Calculations on a N atom occupying an O lattice site next to a Ti atom occupying a Zr lattice site in monoclinic ZrO2 (space group P2_1/c) (charge state +2, total spin 1/2, O site with CN = 3 (avg. O–Zr 2.09 Å), point group ≈ C1) with r²SCAN on HSE06 geometries yield an integrated spin density summed over all N sites of 0.77 electrons, an integrated spin density summed over all O sites of 0.25 electrons, an integrated spin density summed over all Ti sites of -0.04 electrons and an integrated spin density summed over all Zr sites of 0.02 electrons.